DFT results

Compound	Space group	System	Functional	Remark	Result
BiSbTe3	-	two-dimensional structure	RPBE	doubtful	valence band maximum below the vacuum level 5.2 eV
RuTiSn	P63/mmc	-	WC	-	calculated bandgap energy 0.0 eV
WSSe	-	two-dimensional structure, +1.5% biaxial strain in its plane	HSE06 hybrid DFT	-	calculated bandgap energy 2.1 eV
trigonal Se	P3221	at 2 GPa	PBE+D3(BJ)	-	volume change -6.466 %
ScNbN2O	Cmmm	-	HSEsol	-	calculated bandgap energy 2.2 eV
Ni3TeO6	R3	-3% biaxial strain in the (0001) plane, other dimensions held	MACE-MPA-0 (machine-learned potential)	-	E(ε) − E(0) 29.57 meV per atom; average of the two in-plane principal stresses (tension taken as positive) -16.13 GPa
TiNb3Co4	P4/mmm	+2% biaxial strain in the (001) plane	DFT (PBE)	-	unit-cell edge length a 6.241 Å; c-axis lattice parameter 2.964 Å; mass density 8.087 g/cm³; mean nearest-neighbor separation 2.622 Å; shortest Nb–neighbor distance in the first coordination shell 2.660 Å; distance from niobium to the furthest atom in its first coordination sphere 3.121 Å
H3AlO3	P212121	-1% biaxial strain in the (001) plane	PBE0@PBE	-	calculated bandgap energy 8.5 eV